DFT results

Ru3Rh2Pt (space group P3m1) / PBEsol / density of states N(E) averaged over approximately EF ± 0.2 eV: 1.109 states/eV per atom / modulus of rigidity (Hill average): 175.8 GPa / aggregate Young's modulus Y (VRH): 445.0 GPa / C11: 589.9 GPa / C12: 203.0 GPa / C13: 165.8 GPa